Computed values

[PBEsol ΔSCF on r²SCAN+rVV10 geometries] bare InP(110), surface In atom (bonded to 3 P, and to F of the adsorbate; 0.3 Å below the adsorbate-free surface's top heavy atom) beside reacted ClF3 (split into Cl (on In and P), 2 × F (on In) and F (on P)), coverage 0.68 per nm² (remark: its lab check passed, but had no case like this; its calibration, in a metal, may not carry over; other products may be lower): In 3d5/2 core-level binding energy (CLBE, from the surface's pre-adsorption vacuum level, aligned to one measured peak) = 449.24 eV
[PBEsol ΔSCF on r²SCAN+rVV10 geometries] bare monoclinic ZrO2(-111), In atom (bonded to 3 C, and to O of the surface) of intact adsorbed InMe3, coverage 0.75 per nm² (remark: its lab check passed, but had no case like this; its calibration, in a metal, may not carry over): In 3d5/2 core-level binding energy (CLBE, from the surface's pre-adsorption vacuum level, aligned to one measured peak) = 448.81 eV
[PBEsol ΔSCF on r²SCAN+rVV10 geometries] clean In2O3(111) (bixbyite, space group Ia-3), surface In atom (bonded to 5 O, and to S of the adsorbate; 0.8 Å below the adsorbate-free surface's top heavy atom; one of 2 alike) beside reacted H2S (split into SH (on In) and H (on O)), θ = 0.56 nm⁻² (remark: its lab check passed, but had no case like this; its calibration, in a metal, may not carry over; other products may be lower): In 3d5/2 core-level binding energy (CLBE, from the surface's pre-adsorption vacuum level, aligned to one measured peak) = 449.43 eV
[HSE06 ΔSCF on r²SCAN+rVV10 geometries] α-quartz SiO2(0001) with 9.7 geminal silanols per nm², In atom (in C2H6In; bonded to 2 C, and to 2 O of the surface) of the adsorbed product of the step O-H* + InMe3 → O-InMe2* + CH4, coverage 0.70 per nm² (remark: its lab check passed, but had no case like this; its calibration, in a metal, may not carry over; the product may have lower forms): In 3d5/2 core-level binding energy (CLBE, from the surface's pre-adsorption vacuum level, aligned to one measured peak) = 450.54 eV
[r²SCAN ΔSCF on r²SCAN+rVV10 geometries] a-InGaZnO4 (6.9 OH/nm²), surface In atom (bonded to 5 O, and to O of the adsorbate; 1.2 Å below the adsorbate-free surface's top heavy atom) beside the adsorbed product of the step O-Sn(OMe)3* + H2O → O-Sn(OH)(OMe)2* + MeOH (earlier: Sn(OMe)4 monomer binds at O-H and loses OMe as MeOH), θ = 0.86 nm⁻² (remark: its lab check passed, but had no case like this; one small patch, and a learned potential made the glass; the surface is metastable, as it has a lower form; its calibration, in a metal, may not carry over; the product may have lower forms): In 3d5/2 core-level binding energy (CLBE, from the surface's pre-adsorption vacuum level, aligned to one measured peak) = 449.50 eV
[PBEsol ΔSCF on r²SCAN+rVV10 geometries] bare InAs(110), surface In atom (bonded to 3 As, and to O of the adsorbate; 0.3 Å below the adsorbate-free surface's top heavy atom) beside the adsorbed product of the step MeOH → OMe* + H* (MeOH dissociates at a bond to H), coverage 0.64 per nm² (remark: its lab check passed, but had no case like this; its calibration, in a metal, may not carry over; the product may have lower forms): In 3d5/2 core-level binding energy (CLBE, from the surface's pre-adsorption vacuum level, aligned to one measured peak) = 448.70 eV